DFT results

Task: estimate the r²SCAN result for SrAuGa [Imm2].
Answer: CIELAB lightness L* 80, a* -3, b* -3 and chroma C* 4

Q: What does r²SCAN give for Y₆InSe₃S₂ [C2/m]?
A: The CIELAB lightness L* is 69, the a* is 4, the b* is 10 and the chroma C* is 11.

Task: estimate the r²SCAN result for Zr₃Ti₄As₄ [Immm].
Answer: CIELAB lightness L* 76, a* 1, b* 4 and chroma C* 4

Task: estimate the r²SCAN result for SrAu4In5 [C2/m].
Answer: CIELAB lightness L* 86, a* -2, b* 3 and chroma C* 4

Task: estimate the r²SCAN result for Ti₂V₄C₃P₃ [C2/c].
Answer: CIELAB lightness L* 76, a* 2, b* 4 and chroma C* 5

Q: What does r²SCAN give for Cu₅Zn₄Al [P4/mmm]?
A: The CIELAB lightness L* is 76, the a* is 8, the b* is -5 and the chroma C* is 9.

Q: What does r²SCAN give for RhIr₂Pt [P4mm]?
A: The CIELAB lightness L* is 91, the a* is 0.00, the b* is 2 and the chroma C* is 2.

Q: What does r²SCAN give for Rh₆PtCu [C2/m]?
A: The CIELAB lightness L* is 91, the a* is 0.00, the b* is 2 and the chroma C* is 2.

Q: What does r²SCAN give for Ba₄Cu₃Zn [Pmm2]?
A: The CIELAB lightness L* is 81, the a* is -2, the b* is 13 and the chroma C* is 13.

Task: estimate the r²SCAN result for YPtSi [Pnma].
Answer: CIELAB lightness L* 72, a* 1, b* 4 and chroma C* 4

Q: What does r²SCAN give for Mg₂Zn₂In [P4/mbm]?
A: The CIELAB lightness L* is 88, the a* is 11, the b* is -3 and the chroma C* is 12.

Task: estimate the r²SCAN result for PdGa8 [I4/mmm].
Answer: CIELAB lightness L* 95, a* 0.00, b* 0.00 and chroma C* 0.00

Task: estimate the r²SCAN result for ZrNbHgC [P-3m1].
Answer: CIELAB lightness L* 76, a* 1, b* 3 and chroma C* 3

Q: What does r²SCAN give for NbV₄Fe₅ [P4/mmm]?
A: The CIELAB lightness L* is 75, the a* is 3, the b* is -3 and the chroma C* is 4.

Q: What does r²SCAN give for Y5Zr3 [Cmmm]?
A: The CIELAB lightness L* is 79, the a* is 1, the b* is 0.00 and the chroma C* is 1.

Q: What does r²SCAN give for TaNbNiRh [P4mm]?
A: The CIELAB lightness L* is 80, the a* is -2, the b* is -1 and the chroma C* is 2.

Task: estimate the r²SCAN result for Pd₂AuSb [Fm-3m].
Answer: CIELAB lightness L* 79, a* -5, b* -2 and chroma C* 5

Task: estimate the r²SCAN result for NbAuAl [P-6m2].
Answer: CIELAB lightness L* 78, a* -3, b* 4 and chroma C* 4

Task: estimate the r²SCAN result for CaCo₃Ge₂ [P6/mmm].
Answer: CIELAB lightness L* 74, a* 2, b* 2 and chroma C* 3

Task: estimate the r²SCAN result for Mg₃PtGa₃Si₂ [P-62m].
Answer: CIELAB lightness L* 81, a* 5, b* 0.00 and chroma C* 5

Task: estimate the r²SCAN result for ScNi₂Al₅ [I4/mmm].
Answer: CIELAB lightness L* 76, a* 3, b* -1 and chroma C* 4

Task: estimate the r²SCAN result for YSn₂ [Cmcm].
Answer: CIELAB lightness L* 79, a* 1, b* 3 and chroma C* 4

Q: What does r²SCAN give for Ta₆Ni₁₆Ge₇ [Fm-3m]?
A: The CIELAB lightness L* is 79, the a* is 3, the b* is 3 and the chroma C* is 4.

Task: estimate the r²SCAN result for α-ThSi₂.
Answer: CIELAB lightness L* 83, a* 4, b* 7 and chroma C* 8

Task: estimate the r²SCAN result for Ba₆Pd₂Ag [P-31m].
Answer: CIELAB lightness L* 75, a* 6, b* 20 and chroma C* 20

Q: What does r²SCAN give for Sc₅Ru₆Sb [Immm]?
A: The CIELAB lightness L* is 72, the a* is -1, the b* is 0.00 and the chroma C* is 1.

Task: estimate the r²SCAN result for SrAg2Au [R3m].
Answer: CIELAB lightness L* 84, a* -1, b* 7 and chroma C* 7

Task: estimate the r²SCAN result for La₂WC₂ [P4₂/mnm].
Answer: CIELAB lightness L* 76, a* -1, b* 5 and chroma C* 5

Task: estimate the r²SCAN result for CaYIr [C2/m].
Answer: CIELAB lightness L* 74, a* 4, b* 0.00 and chroma C* 4

Task: estimate the r²SCAN result for Zr5GeBi3 [P63/mcm].
Answer: CIELAB lightness L* 75, a* 2, b* 3 and chroma C* 4

Q: What does r²SCAN give for CaCu5-type GdFe₅?
A: The CIELAB lightness L* is 78, the a* is 1, the b* is 1 and the chroma C* is 1.

Task: estimate the r²SCAN result for Fe₃Rh₂Pd [P4/mmm].
Answer: CIELAB lightness L* 79, a* 1, b* -2 and chroma C* 2